1. Be solute atom at the [001] symmetric tilt Σ5 (310) grain boundary in face-centred cubic Cu, Cu substitutional site, 1.1 Å off the boundary plane, 1 solute/0.81 nm²: r2SCAN (remark: this method missed its lab check) segregation energy relative to a substitutional site in bulk Cu (negative = favorable segregation) -0.18 eV
2. Ni at the coincidence interface of Cu(001) with TiN(001), substituting for Cu 3.2 Å from the interface plane, one solute atom per 0.83 nm², matched at 13:9 surface cells, rotated by 33.7°, TiN strained by 1.5% and 1.5%: r2SCAN (remark: not checked against measurements; an idealized interface, with no sites tried inside the TiN) segregation energy relative to a substitutional site in bulk Cu (negative = favorable segregation) 0.02 eV
3. zirconium at the coherent interface between copper (111) and bilayer hexagonal BN, interfacial solute density of one atom per 0.66 nm², 1:1 surface cells in coincidence at 0°, BN side strained by 0.7% and 0.7%: RPBE+D4 (remark: not checked against measurements; an idealized interface, with no sites tried inside the BN) lowest segregation energy, referenced to a substitutional site in bulk Cu (negative values favour segregation) -0.85 eV